Calculated properties

Compound  Space group  System  Functional  Remark  Result
Ba3Pd3Al2  P-62m  -  vdW-DF3-opt2  -  ΔHf -0.54 eV atom⁻¹
HgGaGeSi4As3  P1  temperature: 300  self-consistent phonons (a learned potential corrected by r2SCAN+rVV10, on DFT's structure as the potential relaxed it when warm)  -  static frequency of the softest supercell mode at 300 K from SCPH with an r2SCAN-corrected MLIP 36 cm^-1; static ω of the softest cell-doubling phonon (T = 300 K, SCPH, r²SCAN-corrected ML potential) 39 cm^-1; lowest static optical phonon frequency at Γ (SCPH, r²SCAN-corrected potential, 300 K) 57 cm^-1; static ω of the lowest optical phonon at Γ (if polar, T = 300 K, SCPH, r²SCAN-corrected ML potential) 57 cm^-1; SCPH anharmonicity parameter σ at T = 300 K with an interatomic potential corrected to the r2SCAN+rVV10 level 0.19; volume at 300 K from SCPH with an r2SCAN-corrected machine-learned potential 22.38 A^3/atom
Mg₂TiH₆  P3̄m1, #164  -  DFT-r2SCAN  -  average volume per atom 8.8 A^3/atom
Pb₃MgSe₂S₂  I4/mmm, #139  -  r2SCAN+rVV10  -  shear modulus of elasticity 30 GPa; E 77 GPa
CdIn  R3̄m, #166  -  DFT (LDA)  -  volumetric mass density 8.40 g cm⁻³; ΔE vs. competing phases 35 meV atom⁻¹; total DOS at the Fermi energy 0.34 per eV per atom
Cs₂MgHg₂Te₄  I222, #23  -  r2SCAN+rVV10  -  average volume per atom 37.6 A^3/atom
SrCaZn₂O₂Te₂  P3m1, #156  -  DFT-r2SCAN  -  volumetric mass density 5.04 g cm⁻³; ΔE vs. competing phases 69 meV atom⁻¹; energy of cohesion 3.92 eV atom⁻¹
HgW₂Te₄  R3̄m, #166  -  r2SCAN+rVV10  -  volumetric mass density 9.70 g cm⁻³; ΔE vs. competing phases 65 meV atom⁻¹; energy of cohesion 3.99 eV atom⁻¹
Ti₃SnN  Cmcm, #63  -  DFT-r2SCAN  -  ΔHf -1.08 eV atom⁻¹
Mn₁₃Co₁₀B₆  Fm3̄m, #225  -  DFT-r2SCAN  the magnetic order is undecided  maximum on-site magnetic moment 3.33 μB; magnetisation μ0M 0.34 T; unsigned degree of spin polarisation at EF 0.00 %; ferromagnetic stabilization energy relative to the lowest competing magnetic order -58 meV per magnetic atom
Li₃W₂O₇  Cmc2₁, #36  wavelength: 633, thickness: 10  r2SCAN+rVV10, for the best-conducting or the mean polarisation  -  lowest plasmon energy for the electric field along the most conductive direction or averaged over directions 1.70 eV
AlTi₃Si₃O₁₂N  R3, #146  -  r2SCAN, for one domain at 0 K  -  abs(d33) 0.2 pC/N
Bi₂O(SeO₃)₂  P4₂/ncm, #138  -  r2SCAN+rVV10  -  shear modulus of elasticity 31 GPa; E 83 GPa
SrSn₃S₄  R3, #146  -  r2SCANh, of the electrons alone, at long wavelengths  -  optical anisotropy Δn 0.101; refr. index 2.737
Mn4GeSi3  P21  (001) surface  DFT-r2SCAN  -  surface energy γ 1.48 J/m^2
Ge₃Si  P4̄m2, #115  -  r2SCANh  -  theoretical band gap Eg 0.99 eV